Computed values

Crystal  Symmetry  Case  Method  Remark  Transverse Lorentz-force magnetoresistance Δρ/ρ (mean over three axes, B × MFP = 100 T nm) [%]  Transverse Lorentz-force magnetoresistance Δρ/ρ (mean over three axes, B × MFP = 1000 T nm) [%]  Ordinary (orbital) longitudinal magnetoresistance averaged over three axes at a field–mean-free-path product of 100 T nm [%]  Ordinary (orbital) longitudinal magnetoresistance averaged over three axes at a field–mean-free-path product of 1000 T nm [%]
Ga2 La1 Pd2  No. 129  r2SCAN structure  r2SCAN with spin–orbit coupling + Boltzmann transport with a constant mean free path  not checked against measurements; a lower, magnetic state may exist  3.4  78  1.2  20
Ge2 Ni2 Y1  No. 139  r2SCAN structure  r2SCAN + Boltzmann transport with a constant mean free path  not checked against measurements  0.92  20  0.44  9.1
Bi1 Pd1  No. 14  r2SCAN structure, axes a < c < b  r2SCAN + Boltzmann transport with a constant mean free path  not checked against measurements  3.6  63  2.0  32
Au1 Tl2  No. 140  r2SCAN structure  HSE06 + Boltzmann transport with a constant mean free path  not checked against measurements  3.4  80  1.6  25